Computed values

compound & symmetry & case & method & mean nearest-neighbour distance [Å] & slab thickness between the outermost nuclei [Å] & shortest interatomic distance [Å] \\
\hline
zinc-blende GaP (110) & F4̄3m & slab thickness = 11.5 Å & PBEsol & 2.334 & 10.04 & 2.317 \\
Ti₃CN₂ (101̄0) & P3̄m1 & slab thickness = 5.2 Å & PBE & 1.934 & 4.013 & 1.902 \\
AlIn₂Sb₃ (100) & I4̄m2 & slab thickness = 6.8 Å & PBEsol & 2.749 & 5.178 & 2.658 \\
zinc-blende CdS (110) & - & slab thickness = 8.3 Å & PBE & 2.508 & 6.624 & 2.491 \\